* reaction Ni(PF3)* → Ni* + PF3* on Ni-terminated δ-Ni2Si(100) (axes b < a < c) precovered with 8.6 SiCl per nm², lateral cell area: 1.05 nm²: harmonic transition-state theory on r²SCAN+rVV10//rev-vdW-DF2 (remark: the same calculation in rev-vdW-DF2 missed its lab check on clean surfaces' barriers; the layer rearranges into a higher form than its reference, and a lower one may exist; the layer has a lower arrangement that the search missed) log10 of the forward rate coefficient in s⁻¹ at 200 °C 8.5, log10 of the forward rate coefficient in s⁻¹ at 300 °C 9.4, log10 of the forward rate coefficient in s⁻¹ at 400 °C 10.1
* reaction Al(CH3)2(Cp)* → Al(CH3)2* + (Cp)* on Al/Ni-terminated NiAl(110): r²SCAN+rVV10//rev-vdW-DF2 (remark: the same calculation in rev-vdW-DF2 missed its lab check; an adsorbate's ring lies on the surface, and has nearly left its metal; no saddle was found on the path) E_max(proposed path) − E(adsorbed reactant) 0.10 eV
* O vacancy with added H near the Al2O3/4H-SiC(0001) interface, 0.8 Å into a-Al2O3 from interface 1 (a-Al2O3 on Si-face (0001) 4H-SiC): HSE06 (remark: one site in one model; a metastable level; includes a wider rearrangement of the stack; this method missed its lab check) E(0/-1) − E_V in terms of the 4H-SiC valence band edge 2.26 eV
* alpha-aluminum(III) oxide (space group R-3c), Mg substituting for Al paired with N substituting for O, charge +1, spin 1/2, about C1 symmetry, nucleus: O with 4 Al at 1.83 to 2.00 Å, 2.44 Å from the atom with the most spin: r²SCAN on HSE06 geometries oxygen-17 quadrupole coupling constant (QCC) 2.59 MHz, N↑ − N↓ in the atom's Voronoi cell 0.047 electrons
* α-cristobalite SiO2(101) with 4.9 single silanols per nm², C atom (in a molecule with no bond to the surface; bonded to 3 H and C; one of 3 alike) of intact adsorbed PEt3, coverage 0.61 per nm²: PBEsol ΔSCF on r²SCAN+rVV10 geometries (remark: not checked against measurements) core-level C 1s binding-energy shift (relative to C bonded to 3 H and C in gaseous PEt3) -0.21 eV
* rock salt Al0.67Sc0.33N with As on 2.08% of the anion sites, relaxed lattice parameters and positions (zero stress), one Al32Sc16N47As SQS, no configurational averaging: r²SCAN+rVV10 CN_eff(Al) 5.6, average bond length l_av of Al 2.060 angstrom, CN_eff(Sc) 5.8, average bond length l_av of Sc 2.177 angstrom, CN_eff(N) 5.6, average bond length l_av of N 2.092 angstrom
* the reaction CH3C(CH)C(CH)CH3* → CH3C(C)C(CH)CH3* + H* on Al/Ru-terminated RuAl(110): harmonic transition-state theory on RPBE//rev-vdW-DF2 log10 of the forward rate coefficient in s⁻¹ at 200 °C 12.6, log10 of the forward rate coefficient in s⁻¹ at 300 °C 12.7, log10 of the forward rate coefficient in s⁻¹ at 400 °C 12.8, common logarithm of the rate constant of the back reaction in s⁻¹ per site, at 300 °C and unit coverages 8.2
* hafnium zirconate (space group Pc), Sc substituting for Hf paired with Si substituting for Hf, polar orthorhombic phase, Hf and Zr in alternate (001) planes, charge 0, spin 1/2, about C1 symmetry, nucleus: Hf with 7 O at 2.10 to 2.23 Å, 3.63 Å from the atom with the most spin: DD-PBE0 on HSE06 geometries (remark: a lower, rearranged state exists) N↑ − N↓ in the atom's Voronoi cell -0.001 electrons
* reaction Cu(P(CH3)3)(acac)* → Cu(P(CH3)3)* + acac* on Al-terminated θ-CuAl2(001) precovered with 1.6 acac per nm², 1.83 nm² cell, acac: acetylacetonate: RPBE//rev-vdW-DF2 (remark: the layer rearranges into a higher form than its reference, and a lower one may exist; only an estimate, as no saddle converged; the clean surface's value is doubtful) change in transition-state energy from the clean surface, with both energies relative to the gas 0.96 eV
* amorphous In-Ga-Zn-O (In:Ga:Zn = 1:2:1), O atom (bonded to 2 In and 2 Zn; 3.79 Å from the defect) at an O vacancy holding one H (charge -1; as H on metal; the missing O was bonded to 1 In, 1 Ga and 1 Zn; nearest metals Ga at 1.8 Å, Zn at 2.1 Å, In at 2.6 Å, Zn at 3.0 Å and Ga at 3.2 Å): r²SCAN (remark: such values missed their lab check; a learned potential made the glass; it may ionize in a larger cell; metals trap two of the electrons, and in HSE06 such forms are almost never as stable as charge +1) nuclear quadrupole coupling constant C_Q of ¹⁷O 1.10 MHz, quadrupolar asymmetry parameter η_Q 0.54
* moly disilicide (space group I4/mmm), Os substituting for Mo, rich limits from the elemental reference phases or the onset of spontaneous vacancy formation, neglecting secondary compound phases: PBEsol on r²SCAN geometries (remark: not checked against measurements; may not be converged with the cell's size) dissolution energy of Os from bulk Os (Mo-rich) 0.87 eV, dissolution energy of Os from bulk Os (Si-rich) -0.93 eV
* amorphous indium zinc oxide with an atomic In:Zn ratio of 2:1, O atom (bonded to 2 In and 1 Zn at 2.03 to 2.13 Å), quenched structure 8, no defects: r²SCAN with semicore states (remark: such values missed their lab check; a learned potential made the glass) nuclear quadrupole coupling constant C_Q of ¹⁷O -4.47 MHz
* clean (10-10) facet of GaN, ordered monolayer of the carboxylic acid C12H24O2 (R-COOH → RCOO* + H*, R = undecyl, H* on a surface anion), areal density 4.06 nm⁻², 2-molecule supercell: rev-vdW-DF2 (remark: this kind of calculation missed its lab check) monolayer height, measured from the uncoated surface's highest atom to the molecules' highest atom with H omitted 12.8 angstrom
* bare, distorted (100) surface of cubic TaN, Ti atom (bonded to 4 O, and to N of the surface) of intact adsorbed Ti(OiPr)4, coverage = 0.65/nm2: r²SCAN ΔSCF on r²SCAN+rVV10 geometries (remark: its lab check passed, but had no case like this; the thin slab distorts; the surface is metastable, as it has a lower form; the slab is probably too thin, so it may be 0.4 eV off; its calibration, in a metal, may not carry over; less sure for a transition metal in a compound) Ti 2p3/2 binding energy (referenced to the Fermi level, calibrated to one measured line) 454.84 eV
* amorphous indium zinc oxide with an atomic In:Zn ratio of 5:1, O atom (neighbours In at 2.18 Å (which has 6 O), In at 2.18 Å (6 O), In at 2.39 Å (6 O), In at 2.50 Å (6 O)), melt-quench model no. 2, without defects, 1 eV smearing, energy calibration from the experimental ZnO peak position: r²SCAN with a full core hole (remark: not checked against measurements; a learned potential made the glass) absolute height of the 1st of 3 peaks in the oxygen K-edge absorption spectrum 1.11 Mb, O K-edge XAS peak cross-section (peak 2 of 3) 0.73 Mb, O K-edge absorption cross section at the 3rd of 3 peaks 0.74 Mb
* reaction Ru(dmbd)(CO)3* + O* → Ru(CH3C(CH)C(CH2)CH3)(CO)3* + OH* on Ru(10-15) precovered with 5.9 O per nm², 1.69 nm² cell, dmbd: 2,3-dimethylbutadiene: RPBE//rev-vdW-DF2 (remark: the layer rearranges into a higher form than its reference, and a lower one may exist; the search may have missed a lower arrangement of the layer; only an estimate, as no saddle converged) E_act vs. separately adsorbed reactants 2.20 eV
* Ag segregated at the Σ3 (112)[1-10] symmetric tilt grain boundary in fcc Rh, site of lowest segregation energy, one solute atom per 0.71 nm²: r²SCAN minimum Ag-Rh distance from the solute 2.69 angstrom, net atomic charge of the Ag solute (Bader) 0.09 e, Ag solute Voronoi volume 15.7 Å³
* a-In-Sn-Zn-O (In:Sn:Zn = 1:1:1) containing an H_i defect: HSE06 (relaxed in HSE06) (remark: a learned potential made the glass; not checked against measurements; the RPA puts such levels lower in energy) s.d. across samples of the charge transition level (CTL) for +1/-1 (each charge at its own lowest-energy site, hydride-only data for charge -1) 0.13 eV
* wurtzite aluminium nitride (space group P63mc), Ru substituting for Al, charge -1, spin 1, about C3v symmetry, nucleus: N with 3 Al at 1.82 to 1.85 Å and 1 Ru at 2.12 Å, 2.12 Å from the atom with the most spin, mean of 3 alike: HSE06 (remark: the ground state is unsure) nitrogen-14 hyperfine interaction tensor eigenvalue closest to zero 0.81 MHz, intermediate-magnitude principal value of the ¹⁴N hyperfine tensor 4.71 MHz, principal ¹⁴N hyperfine coupling constant of largest magnitude 5.16 MHz, core-polarization contribution to the ¹⁴N isotropic hyperfine coupling constant -1.91 MHz
* acac ligand loss from Zn(acac)* to give Zn* + acac* on Pt(111), acac: acetylacetonate: rev-vdW-DF2 Zn-O bond length in the transition state (breaking bond) 2.71 angstrom, magnitude of the imaginary vibrational wavenumber at the saddle point, slab kept rigid 62 cm-1, q_ads(TS), net Bader charge 0.32 e, zero-point energy correction to the forward activation energy -0.03 eV
* m-hafnium(IV) oxide, B substituting for Hf, 1E20 defects/cm3 of charge +3, B shifted off its lattice site (interstitial-like, adjacent vacancy), phonon scattering by carriers not included: HSE06 (partly with r²SCAN force constants) + T-matrix and Boltzmann transport (remark: the same calculation in r2SCAN missed its lab check on dopants that give free carriers; the defect's scattering is probably a little low; the host's anharmonic force constants fit less well than usual) mean phonon-defect scattering rate τ⁻¹ at a frequency of 1.5 THz 16 ns⁻¹, mean phonon-defect scattering rate τ⁻¹ at a frequency of 2 THz 52 ns⁻¹, mean phonon-defect scattering rate τ⁻¹ at a frequency of 3 THz 130 ns⁻¹, mean phonon-defect scattering rate τ⁻¹ at a frequency of 4 THz 130 ns⁻¹, mean phonon-defect scattering rate τ⁻¹ at a frequency of 6 THz 150 ns⁻¹, mean phonon-defect scattering rate τ⁻¹ at a frequency of 8 THz 190 ns⁻¹
* gaseous InMe(Me-amd), name: (N,N'-dimethylacetamidinato)(methyl)indium: G0W0@ωB97X-D3(BJ)//ωB97X-D3(BJ) (remark: not checked against measurements) ionisation energy of occupied level 7, counted from the highest, degenerate levels grouped 11.7 eV, ionisation energy of occupied level 8, counted from the highest, degenerate levels grouped 12.2 eV, ionisation energy of occupied level 9, counted from the highest, degenerate levels grouped 13.4 eV, ionisation energy of occupied level 10, counted from the highest, degenerate levels grouped 13.6 eV, ionisation energy of occupied level 11, counted from the highest, degenerate levels grouped 14.0 eV, ionisation energy of occupied level 12, counted from the highest, degenerate levels grouped 14.4 eV
* the gas-phase dissociative ionization e⁻ + C2F5CH2OH → CF3CF2CH2 + OH⁺ + 2 e⁻, parent molecule: 2,2,3,3,3-pentafluoro-1-propanol: CCSD(T)//ωB97X-D3(BJ) thermochemical reaction threshold ΔE(0 K) 16.90 eV
* bare (0001) face of beta-Si3N4, Ti atom (in C6H18N3Ti; bonded to 3 N, and to 3 N of the surface) of reacted Ti(NMe2)4 (split into C6H18N3Ti (on N and Si) and C2H6N (on Si)), coverage = 0.67/nm2: r²SCAN ΔSCF on r²SCAN+rVV10 geometries (remark: not checked against measurements; the surface is metastable, as it has a lower form; other products may be lower; less sure for a transition metal in a compound) initial-state part of the Ti 2p3/2 shift (relative to Ti bonded to 4 N in gaseous Ti(NMe2)4) 3.50 eV
* the transition state of the gas-phase ligand exchange Rh(C2H4)2(acac) + AlCl3 → Rh(C2H4)2Cl + Al(acac)Cl2, singlet path, step 1 of 2; acac: acetylacetonate: ωB97X-D3(BJ) r_Rh–O (bond cleaved in the reaction) 2.11 angstrom, Mayer bond index of the Rh-O bond that the reaction cleaves 0.32, r_Al–Cl (bond cleaved in the reaction) 2.22 angstrom, Mayer bond index of the Al-Cl bond that the reaction cleaves 0.79, r(Rh–Cl) for the bond made in the reaction 2.47 angstrom, rhodium-chlorine bond order from Mayer analysis for the bond that the reaction forms 0.45
* CdMg3Te4 (space group P-43m), interstitial Ar atom, ordered alloy: HSE06 (remark: a lower state may be missing; this method missed its lab check) stable dopant charge state q (the only one) 0.00 e
* AlSb (F-43m) with C on 3.12% of the Al sites (5.4×10²⁰ cm⁻³), periodic array of neutral dopants, at the undoped r2SCAN+rVV10 lattice, no spin-orbit coupling: LAK on r²SCAN geometries (remark: not checked against measurements) VBM shift upon doping, with host-core alignment 0.008 eV, VBM spectral weight 97 %, projection of the VBM state onto C 0.6 %, valence band edge spin splitting (minority minus majority) 0.016 eV, shift of the conduction band minimum on doping, referenced to the host atomic cores -0.015 eV, spectral weight retained by the conduction band edge 70 %
* gaseous Al(OH)(Me-amd), name: (N,N'-dimethylacetamidinato)(hydroxo)aluminium: ωB97M-V//ωB97X-D3(BJ) (remark: not checked against measurements) AIE 5.00 eV
* Li and Ta co-doped wurtzite GaN (16.7% and 16.7% of cation sites, respectively), relaxed lattice parameters and positions (zero stress), one Ga32Li8Ta8N48 SQS, no configurational averaging: PBEsol (remark: not checked against measurements; the gap is narrow, which makes responses unsure) longitudinal acoustic velocity along c (open circuit) 5.29 km/s
* amorphous In-Ga-Zn-O (In:Ga:Zn = 3:2:1), O atom (of a hydroxyl; neighbours Ga at 1.96 Å (which has 4 O), Zn at 2.07 Å (4 O), Ga at 2.09 Å (4 O); H at 0.980 Å; 0.98 Å from the defect) at interstitial H (charge -1; as a hydroxyl; nearest metals Ga at 2.3 Å, Ga at 2.6 Å, Zn at 2.6 Å, Ga at 2.7 Å and In at 2.9 Å): LAK ΔSCF on r²SCAN geometries (remark: a learned potential made the glass; it may ionize in a larger cell; metals trap two of the electrons, and in HSE06 such forms are almost never as stable as charge +1; without the cell's charged background, about 0.2 eV higher per unit of positive charge) O 1s XPS binding energy shift vs. the mean over O atoms in the defect-free film 2.50 eV
* fivefold site of GaF3(01-12), ligand transfer F* + BCl3 → Cl* + BFCl2, which hands Cl to a top Ga atom (originally bonded to 5 F), A = 2.01 nm² per surface cell: HSE06-D3(BJ)//r²SCAN+rVV10 (remark: not checked against measurements; the ligand ends on another atom) energy of the separated products relative to the most strongly bound state found 1.09 eV
* cubic yttrium sesquioxide, F substituting for O paired with Zr substituting for Y, charge -2, on the Y site with 6 O at 2.25 to 2.33 Å, atom: O with 1 Zr at 2.11 Å and 3 Y at 2.22 to 2.33 Å, 2.1 Å from the defect: r²SCAN (remark: the ground state's spin is unsure) O Bader charge q (ground state) -1.44 e, change in O Bader charge relative to the perfect crystal 0.03 e